DFT (r2SCAN) gives a single interstitial Cu atom in a-ZrO2 (q = +1, EF = Eg/2 above the VBM, average of the lowest-energy sites of all cells) (remark: not checked against measurements; a learned potential made the glass) a solution energy (against bulk Cu) of 0.31 eV and a solution energy (against a free Cu atom) of -3.59 eV.

r2SCAN on r2SCAN+rVV10 geometries predicts that one CH4 molecule in CH2-bridged OSG (SiCOH) with CH2 at 25% of the bridging sites (modeled as Si32C16O48H32) (most favorable site in one cell, center to nearest glass atom 2.9 Å before insertion, shortest contact after insertion 2.57 Å for H–H) (remark: not checked against measurements; the glass is a bond-switching model) has a solution energy (from the free gas, negative if bound) of -0.11 eV.

RPBE on r2SCAN geometries gives a single interstitial Rh atom in a-WSi2 (initially placed in the largest voids and relaxed, averaged over sites) (remark: not checked against measurements; a learned potential made the glass) a solution energy (against bulk Rh) of -1.85 eV.

HSE06 on r2SCAN geometries predicts that interstitial Ru in organosilicate glass (SiCOH) with a CH3/Si ratio of 2/3 (q = +2, EF = Eg/2 above the VBM, average of the lowest-energy sites of all cells) (remark: not checked against measurements; the glass is a bond-switching model) has a solution energy (against a free Ru atom) of 0.72 eV.